First-principles data

Within r2SCAN+rVV10, B4P3N (Imm2) is found to have a ΔH_f of -0.21 eV per atom.